[optB88-vdW//rev-vdW-DF2] SiHCl2_ads → SiCl2_ads + H_ads step on the Ru/Si-terminated surface of CsCl-type RuSi(110) (remark: the same calculation in rev-vdW-DF2 missed its lab check): transition-state energy relative to the adsorbed reactant = 0.46 eV
[DFT-PBEsol] Pt (Fm-3m), isolated [111] wire in vacuum, 0.44 nm in diameter,, 7 atoms per repeat: DOS at EF = 2.15 states/(eV atom)
[HSE06 (relaxed in HSE06)] one F atom replacing one O atom in amorphous In-Ga-Zn oxide (In:Ga:Zn atomic ratio 3:2:1), at an O site originally bonded to Ga at 2.00 Å, In at 2.15 Å, In at 2.17 Å, In at 2.23 Å, Fermi level at the conduction band minimum, against ½F2 and ½O2 (remark: a learned potential made the glass; not checked against measurements; one site in one model): ΔEf (charge +1) = -1.15 eV
[RPBE ΔSCF on r2SCAN+rVV10 geometries] Ru(0001)-p(2×2)-O (θ = 1/4, hcp sites), Si atom (bonded to C and 3 Cl) of intact adsorbed Si(nPr)Cl3, coverage 0.99 per nm² (remark: not checked against measurements; at best metastable, as a reacted form is lower): core-level Si 2p3/2 binding-energy shift (relative to Si bonded to C and 3 Cl in gaseous Si(nPr)Cl3, after adding the adsorbate-free surface's work function) = -1.08 eV
[ωB97M-V//ωB97X-D3(BJ)] the gas-phase ion-pair formation e⁻ + Se(CF3)Cl → Se(CF3)⁺ + Cl⁻ + e⁻ (remark: not checked against measurements): reaction threshold energy from thermochemistry at 0 K = 8.96 eV
[a collision-limit estimate on r2SCAN-D4//PBE0-D3(BJ)] the gas-phase reaction SnMe3(OtBu) → SnMe3 + OtBu (remark: not checked against measurements): upper bound on log10(k∞/s⁻¹) at 200 °C = -16.6, upper bound on log10(k∞/s⁻¹) at 300 °C = -10.3, upper bound on log10(k∞/s⁻¹) at 400 °C = -5.9
[DFT (r2SCAN)] amorphous In-Ga-Zn oxide (In:Ga:Zn = 2:3:1), O atom (bonded to 3 Ga and 1 Zn; 3.24 Å from the defect) at interstitial H (charge +1; as a hydroxyl; nearest metals Ga at 2.4 Å, In at 2.4 Å, Zn at 2.5 Å, Ga at 2.6 Å and Ga at 2.9 Å) (remark: such values missed their lab check; a learned potential made the glass): C_Q (e²qQ/h) of ¹⁷O = 2.39 MHz, EFG asymmetry parameter η = 0.76
[ωB97M-V//ωB97X-D3(BJ)] gaseous BCl2(SMe), name: dichloro(methanethiolato)borane (remark: not checked against measurements): IE_v = 9.89 eV, adiabatic IP = 9.56 eV, adiabatic electron affinity = 0.08 eV, vertical electron detachment energy of the anion = 1.51 eV
[LC-ωPBE] unsaturated bond on a Si atom bonded to three other Si atoms, close to the interface of SiO2 on Si(001), model 3, 0.8 Å into the Si from interface 2, total charge 0, reaction: Si• + H2 → Si-H + H (remark: one path at one site in one model; the same calculation in HSE06 missed its lab check): forward activation energy = 0.98 eV
[DFT (LDA)] O-deficient, In-doped monoclinic HfO2 (P21/c), 6.25% of cation sites holding In and 1.56% of O sites empty for charge neutrality, clamped to the polar phase's (111) plane at +2% biaxial strain, in its own lowest orientation, one quasi-random Hf30In2O63 cell (remark: not checked against measurements): minimum pseudocubic lattice parameter = 4.897 angstrom, intermediate pseudocubic lattice parameter = 5.060 angstrom, longest edge of the pseudocubic cell = 5.261 angstrom
[r2SCAN+rVV10] bare (0001) β-Si3N4, Cl atom (bonded to Si, and to Si of the surface) of intact adsorbed SiMe3Cl, coverage 0.67 per nm² (remark: the surface is metastable, as it has a lower form; at best metastable, as a reacted form is lower): Cl-Si bond distance = 2.23 angstrom, chlorine–silicon bond distance to the surface = 2.25 angstrom, vertical offset Δz from the highest non-H atom of the pre-adsorption surface = 1.7 angstrom
[PBE0-D3(BJ)/SMD//B3LYP-D4] aqueous-phase scission of the silicon–nitrogen bond in Si(OH)3-NHBH2 (a molecular model for SiBN) by H3PO4, 3 further explicit waters, etchant at 1 mol/L, an alternative to the lowest path found, associative path (remark: this method missed its lab check; ωB97M-V's Si-N barriers are far below those from measured etch rates): largest free energy barrier at 25 °C measured from the reactants or any preceding minimum = 97.8 kJ/mol
[ωB97X-D3(BJ)] gas-phase reaction HfF4 + CH3OH → Hf(CH3O)F3 + HF: entropy of reaction at 298 K and 1 bar = -4.0 J/(mol K), ΔZPVE from reactants to products = -6.3 kJ/mol
[transition-state theory on optB88-vdW//r2SCAN+rVV10] clean Cu(111) surface, RuO4 adsorbed on a full inhibitor layer of aniline (bound by aniline → C6H6N* + ½ H2; 5.4 per nm²), less one molecule per cell,, 1.48 nm² cell, gas at 10 Pa (remark: not checked against measurements; it binds more strongly between the inhibitors; the adsorbed precursor is ionized, so this holds only at about one per cell; with estimated vibrations): log10 of the equilibrium fractional coverage by the intact molecule at 250 °C, ignoring reactions = -5.5
[HSE06-D3(BJ)//r2SCAN+rVV10] amorphous Si2N2O slab bearing NH2 (1.7 nm⁻²), OH (3.4 nm⁻²) and NH (3.4 nm⁻²), full inhibitor layer of butanethiol (bound by BuSH + NH2* → C4H9S* + NH3), 1.18 nm² cell, 1.7 molecules per nm² (remark: r2SCAN+rVV10 missed its lab check on layers' densities and losses; another form might fill its gaps; one patch of a glass that a learned potential made; the slab has a lower form; this layer may not form): mean energy of reaction per molecule = -0.38 eV, reaction energy for returning the most weakly bound molecule to the layer = -0.34 eV
[CCSD(T)//ωB97X-D3(BJ)] the gas-phase dissociative ionization e⁻ + SnH2Et → SnHEt + H⁺ + 2 e⁻ (remark: not checked against measurements): reaction threshold energy from thermochemistry at 0 K = 15.60 eV
[harmonic transition-state theory on r2SCAN+rVV10//rev-vdW-DF2] reaction Al(N(CH3)2)(acac)* → Al(acac)* + N(CH3)2* on Al-terminated θ-CuAl2(001), acac: acetylacetonate (remark: the same calculation in rev-vdW-DF2 missed its lab check on barriers): log10 of the forward rate coefficient in s⁻¹ at 200 °C = 3.0, log10 of the forward rate coefficient in s⁻¹ at 300 °C = 4.8, log10 of the forward rate coefficient in s⁻¹ at 400 °C = 6.1
[r2SCAN+rVV10] (100)-oriented β-ZrF4 surface, ligand transfer F* + AlH(CH3)2 → H* + AlF(CH3)2, which hands H to a top Zr atom (originally bonded to 6 F), 1.54 nm² cell: q_Bader(Zr, reacting atom) at the TS = 2.76 e, q_Bader(F, reacting atom) at the TS = -0.85 e, q_Bader(Al, reacting atom) at the TS = 2.40 e, q_Bader(H, reacting atom) at the TS = -0.53 e
[r2SCAN+rVV10] NiAl/AlN/NiAl stack in short circuit ((0001)-oriented wurtzite film, Al-terminated (001) electrodes), 8 cation planes thick, CsCl-type NiAl strained to fit the film, abrupt single-domain model, at the interface that the polarization points away from (remark: not checked against measurements; the electrode is strained by up to 6.0%): density of atomic contacts across the interface between film-side N and electrode-side Al = 10.3 per nm², minimum N(film)–Al(electrode) interatomic distance d_min = 1.93 angstrom, interatomic distance averaged over N(film)···Al(electrode) contacts = 1.96 angstrom, areal number density of aluminum–aluminum contacts between film and electrode = 6.9 per nm², minimum Al–Al contact distance across the film/electrode interface = 2.84 angstrom, mean Al–Al contact length across the film/electrode interface = 2.85 angstrom
[r2SCAN+rVV10] Ti on Mo's site beside an adatom of H in free-standing monolayer 2H-MoSe2 (remark: the same atoms are lower as another defect; not checked against measurements): association energy (energy cost of separating the pair) for neutral pair from neutral constituents = 1.25 eV
[DFT (r2SCAN)] a-InGaZnO (In:Ga:Zn = 3:1:2), O atom (bonded to 1 In and 2 Ga; 2.86 Å from the defect) at an O vacancy holding two H (charge +2; as one H on metal and a hydroxyl; the missing O was bonded to 2 In, 1 Ga and 1 Zn; nearest metals In at 2.0 Å, In at 2.2 Å, Ga at 2.2 Å, Zn at 2.9 Å and Ga at 3.4 Å) (remark: not checked against measurements; a learned potential made the glass; without the cell's charged background, about 0.2 eV higher per unit of positive charge; with the core hole its sign may differ): O 1s binding energy shift in the initial-state approximation, relative to the O mean in the pristine film = 0.47 eV, initial-state contribution to the O 1s binding energy shift, referenced to the same atom with no defect present = 0.18 eV
[PBEsol + Boltzmann transport with a constant mean free path] La3Cu4P4O2 (I4/mmm), r2SCAN structure (remark: not checked against measurements): transverse Lorentz-force magnetoresistance Δρ/ρ (mean over three axes, B × MFP = 100 T nm) = 1.6 %, transverse Lorentz-force magnetoresistance Δρ/ρ (mean over three axes, B × MFP = 1000 T nm) = 50 %, longitudinal orbital MR (three-axis average, field × mean free path = 100 T nm) = 0.57 %, longitudinal orbital MR (three-axis average, field × mean free path = 1000 T nm) = 8.7 %
[DFT (r2SCAN)] polar orthorhombic (Pca21) Hf0.5Zr0.5O2 with La on 6.25% of the cation sites and compensating vacancies on 1.56% of the O sites, (111) film at +1% biaxial strain, one quasi-random Hf15Zr15La2O63 cell (remark: not checked against measurements): average low-frequency dielectric constant at constant strain = 26.2, static dielectric constant perpendicular to the film plane at constant strain = 25.3, ε∞ (mean) = 4.83, static k value along the long a-axis at fixed strain = 22.3, clamped static relative permittivity along b = 27.4, static dielectric tensor component ε33 at fixed strain, with 3 along the polar axis c = 28.9
[rev-vdW-DF2] CHCCCH* → CHCCC* + H* on Mo(110) (remark: this method missed its lab check): transition-state energy relative to the adsorbed reactant = 0.90 eV, transition-state level on the energy profile, with the gas-phase reactant as zero = -4.91 eV
[RPBE//rev-vdW-DF2] loss of one O atom from adsorbed CH3CO to the surface, forming CH3C* and O*, on Al-terminated RuAl(100) (remark: not checked against measurements): energy of reaction with all species adsorbed separately = 0.40 eV
[LAK ΔSCF on r2SCAN geometries] amorphous InGaZnO4 (cooled at 3 K/ps), In atom (with a share of the trapped electrons; neighbours O at 2.09, 2.20, 2.37 and 2.59 Å; nearest metal Ga at 2.75 Å; 2.71 Å from the defect) at interstitial H (charge -1; as a hydroxyl; nearest metals Zn at 2.2 Å, In at 2.6 Å, Ga at 2.6 Å, In at 2.7 Å and In at 2.8 Å) (remark: not checked against measurements; a learned potential made the glass; metals trap two of the electrons, and in HSE06 such forms are almost never as stable as charge +1; includes a lasting rearrangement of the glass; without the cell's charged background, about 0.2 eV higher per unit of positive charge): In 3d core-level shift (CLS) from the mean In binding energy in the pristine film = -0.42 eV
[DFT (r2SCAN)] fcc Rh(111)/CsCl-type NiAl(110) interface, listed from the bottom up, matched at 13:7 surface cells, strained by up to 0.8%, close-packed rows parallel (remark: an idealized interface): interfacial layer separation between the bottom Rh and the top NiAl = 2.13 angstrom, d_min(Rh–Al) across the lower Rh/upper NiAl interface = 2.45 angstrom, d_min(Rh–Ni) across the lower Rh/upper NiAl interface = 2.53 angstrom
[PBEsol ΔSCF on r2SCAN+rVV10 geometries] bare α-Al2O3 (0001) substrate, surface O atom (bonded to H and 3 Al; 0.1 Å below the adsorbate-free surface's top heavy atom) beside reacted HBr (split into Br (on Al) and H (on O)), coverage 0.73 per nm² (remark: its lab check passed, but had no case like this; other products may be lower): O 1s XPS peak position on a binding-energy scale zeroed at the adsorbate-free surface's vacuum level and calibrated with one measured line = 537.92 eV, O 1s binding energy shift relative to the substrate peak = 2.46 eV
[DFT (r2SCAN)] Ti5Si3 (P63/mcm), Au diffusing by the vacancy mechanism, on Ti's site, paired with a vacancy of Ti (remark: not checked against measurements; activation energies built on it missed their lab check): migration energy along [001] = 2.72 eV, upper bound on the 3D migration barrier = 3.20 eV, highest transition-state energy among the impurity hops, referenced to the ground-state impurity–vacancy complex = 1.13 eV
[a collision-limit estimate on r2SCAN-D4//PBE0-D3(BJ)] gas-phase reaction [ZnMe(NEtMe)]2 → 2 ZnMe(NEtMe) (remark: not checked against measurements): upper bound on log10(k∞/s⁻¹) at 200 °C = 5.9, upper bound on log10(k∞/s⁻¹) at 300 °C = 8.4, upper bound on log10(k∞/s⁻¹) at 400 °C = 10.1
[rev-vdW-DF2//r2SCAN+rVV10] OH-covered wurtzite ZnO(0001) with 5.6 bridging OH groups per nm², reaction O-H* + WF6 → O-WF5* + HF (first ligand exchange), 1.08 nm² cell (remark: r2SCAN+rVV10 missed its lab check on barriers; a higher saddle may lie on the way; the polar slab has an unscreened field): ΔETS with reactants at infinite separation as reference = -0.87 eV, backward barrier from the adsorbed products = 1.11 eV
[ωB97M-V//ωB97X-D3(BJ)] the gas-phase dissociative ionization e⁻ + BBr → B⁺ + Br + 2 e⁻ (remark: not checked against measurements): reaction threshold energy from thermochemistry at 0 K = 12.62 eV